First-principles data

Compound & Symmetry & System & Method & Remark & Result \\
\hline
tetragonal ordered Sn$_{0.5}$Si$_{0.5}$O$_2$ & I$\bar{4}$, tetragonal & +3% isotropic strain within the (001) plane & GAM & - & V/N 19.0 Å^3/atom \\
Al4CO4 & Cmc21 & +0.5% biaxial strain in the (001) plane & HISS & - & computed energy gap 5.86 eV \\
hexagonal ZrCo$_3$Si$_2$ & P6/mmm, hexagonal & - & PET-OMat-S (machine-learned potential) & - & second-order elastic constant C$_{44}$ 112.3 GPa; isotropic Poisson ratio (VRH) 0.247; longitudinal wave velocity of the polycrystalline aggregate 7.094 km/s; shear sound speed (polycrystalline) 4.111 km/s; Debye temperature derived from elastic moduli 579.5 K \\
monoclinic CdSn$_2$I$_6$ & C2/m, monoclinic & - & HSE06 & doubtful: it includes the strain energy of another functional's geometry & formation energy per atom -0.66 eV per atom \\